Simulation summary

With r2SCAN, we obtain for an O vacancy in a stack of amorphous Ta2O5 between TiN(001) electrodes with 5.2 more O per nm² (4.2 Å from the electrode's outer plane at interface 2, in the amorphous Ta2O5, at a site bonded to 2 Ta, 8.6×10¹³ per cm²) (remark: one site in one model; only metastable here; only its sign was checked against measurements) an electron barrier shift (positive for an increase in effective work function) of 0.01 eV. Calculations on La on Al's site in a stack of amorphous Al2O3 between Mo(110) electrodes with 6.2 more O per nm² (2.4 Å from the electrode's outer plane at interface 1, at a site bonded to 5 O, 8.9×10¹³ per cm²) with PBEsol (remark: one site in one model; only its sign was checked against measurements) yield an electron barrier shift (positive for an increase in effective work function) of 0.03 eV. Calculations on O on N's site in a stack of amorphous HfO2 and amorphous SiO2 between TiN(001) electrodes with 1.7 more O per nm² (in the electrode's outer plane at interface 1 (with the amorphous HfO2), at a site bonded to 5 Ti, 8.6×10¹³ per cm²) with PBEsol (remark: one site in one model; only its sign was checked against measurements) yield an electron barrier shift (positive for an increase in effective work function) of -0.04 eV. With HSE06, we obtain for interstitial N in a stack of orthorhombic Hf0.5Zr0.5O2 between TiN(111) electrodes with 5.6 more O per nm² (at interface 2, 1.4 Å away from the last atomic plane of the electrode, 6.3×10¹³ cm⁻²) (remark: one site in one model; the defect moves or rebonds away from this site; run without spin; only its sign was checked against measurements) an electron barrier shift (positive for an increase in effective work function) of 0.37 eV. With PBEsol, we obtain for Cl substituting for O in a stack of amorphous SiO<sub>2</sub> sandwiched between TaN(001) electrodes, with 4.0 nm⁻² of excess O (mixed Si/Ta site (1 Si, 1 Ta), 2.5 Å from the electrode's outermost plane at interface 1, 8.0×10¹³ cm⁻²) (remark: one site in one model; only its sign was checked against measurements) an electron barrier shift (positive for an increase in effective work function) of -0.38 eV. Calculations on interstitial O in a Pt(111)/m-HfO<sub>2</sub>(010)/Pt(111) stack (located in the electrode at a distance of 2.9 Å from interface #1, areal concentration 9.4×10¹³ cm⁻²) with r2SCAN (remark: one site in one model; only its sign was checked against measurements) yield an electron barrier shift (positive for an increase in effective work function) of 0.02 eV. Calculations on C_O in an amorphous-HfO<sub>2</sub> stack with TaN(001) electrodes on both sides (mixed Hf/Ta site (3 Hf, 1 Ta), 2.1 Å from the electrode's outermost plane at interface 1, 8.0×10¹³ cm⁻²) with HSE06 (remark: one site in one model; only its sign was checked against measurements) yield an electron barrier shift (positive for an increase in effective work function) of -0.17 eV. With r2SCAN, we obtain for Si_Hf in the W(110)/a-HfO<sub>2</sub>/W(110) stack with 6.2 excess O per nm² (7-fold O-coordinated site in a-HfO<sub>2</sub>, 3.2 Å from the electrode's outermost plane at interface 1, 8.8×10¹³ cm⁻²) (remark: one site in one model; includes a wider rearrangement of the stack; only its sign was checked against measurements) an electron barrier shift (positive for an increase in effective work function) of 0.02 eV.